Computed values

Task: estimate the DFT (r2SCAN) result for an O atom (bonded to 3 In; 3.48 Å from the defect) at interstitial H (charge +1; as a hydroxyl; nearest metals In at 2.6 Å, In at 2.7 Å, In at 2.8 Å, Zn at 3.0 Å and In at 3.1 Å) in amorphous In-Zn oxide (In:Zn = 1:1) (remark: such values missed their lab check; a learned potential made the glass).
Answer: electric quadrupole coupling constant C_Q of the O-17 nucleus 2.43 MHz and η_Q 0.25

Q: What does RPBE ΔSCF on r²SCAN+rVV10 geometries give for a C atom (bonded to 3 H and N; one of 6 alike) of intact adsorbed ZrCp(NMe2)3 on bare C54-TiSi2(001) (coverage 0.64 per nm²) (remark: its lab check passed, but had no case like this; the thin slab distorts; the surface is metastable, as it has a lower form; at best metastable, as a reacted form is lower)?
A: The C 1s binding energy (referenced to the Fermi level, calibrated to one measured line) is 285.85 eV.

Task: estimate the rev-vdW-DF2//r²SCAN+rVV10 result for the reaction Ge2H6(g) → GeH3* + GeH3* (dissociative adsorption) at two neighbouring atoms of a step's edge (bare Si and bare Si) on otherwise H-covered Si(001)-2×1 with unrebonded SB steps (4.73 nm² cell) (remark: not checked against measurements).
Answer: energy of adsorption before reaction, with negative values for bound states -0.38 eV and product energy referenced to the separated reactants -2.43 eV

Task: estimate the rev-vdW-DF2 result for an ordered monolayer of the carboxylic acid C9H18O2 (R-COOH → RCOO* + ½ H2, R = octyl) on adsorbate-free θ-phase TaN(0001) with Ta as the top layer (coverage 5.38 molecules nm⁻², 2 per surface cell) (remark: a carboxylate has bent over, and binds through its carbon too).
Answer: number of gauche defects in the tails 0 per cell, ⟨N_bonds⟩ (molecule–surface) 3.5 per molecule, mean bond length between adsorbate O and surface Ta 2.03 Å and mean bond length between adsorbate C and surface Ta 2.45 Å

Task: estimate the r²SCAN-D4/SMD//B3LYP-D4 result for the aqueous cleavage of the Ta-O bond of TaO(OH)2-OTaO(OH)2 (a cluster model of Ta2O5) by F⁻ (1 further explicit water, etchant at 1 mol/L, a path on which the metal first binds the new group) (remark: this method missed its lab check; in ωB97M-V/SMD it lies below a neighboring minimum, so is no barrier from that side; includes the metal's uptake of water; the metal may hold too few waters; with so few waters the separated reactants lie too high, so the etchant seems too reactive; forms with a further bridge, which can be much lower, were left out).
Answer: ΔG_TS1 relative to the sum of the isolated reactants (Ta–F bond making, T = 25 °C) -52.6 kJ/mol

Task: estimate the DFT (r2SCAN) result for H_i near the SiO2/4H-SiC(0001) and (000-1) interfaces (structure model 3) (interface 1, 4H-SiC(0001) (Si face) against a-SiO2, site 1.4 Å into the SiO2, nearest neighbours 1 C for charge +1 and 1 C for charge -1) (remark: one site in one model; shallow levels aren't counted; its rebonding leaves an atom further out short of a bond).
Answer: thermodynamically stable charge state with E_F at the 4H-SiC valence band maximum 1 e and lowest-formation-energy charge state at the 4H-SiC conduction band minimum -1 e

Q: What does rev-vdW-DF2 give for Al(N(CH3)2)2Br on an Al-terminated D0₂₃-ZrAl3(110) slab?
A: The shortest Al_ads–Al_surf distance is 2.81 Å, the shortest Al-Zr distance (adsorbate Al, surface Zr) is 2.95 Å, the shortest N-Al distance (adsorbate N, surface Al) is 2.02 Å, the d(Al–Br) in the adsorbate is 2.38 Å, the longest intra-adsorbate Al-N bond length is 2.03 Å and the longest intra-adsorbate C-N bond length is 1.49 Å.

Q: What does DFT (r2SCAN) give for an O atom (bonded to 1 In and 4 Zn; 3.98 Å from the defect) at interstitial H (charge -1; as a hydroxyl; nearest metals Zn at 2.2 Å, Zn at 2.5 Å, Zn at 2.6 Å, In at 2.8 Å and In at 2.9 Å) in amorphous In-Zn-O with In:Zn = 1:2 (remark: not checked against measurements; a learned potential made the glass; it may ionize in a larger cell; metals trap two of the electrons, and in HSE06 such forms are almost never as stable as charge +1; without the cell's charged background, about 0.2 eV higher per unit of positive charge; with the core hole its sign may differ)?
A: The initial-state O 1s core-level shift (CLS) from the mean O binding energy in the defect-free film is 0.05 eV and the initial-state chemical shift of the O 1s XPS binding energy from the same atom's defect-free value is 0.07 eV.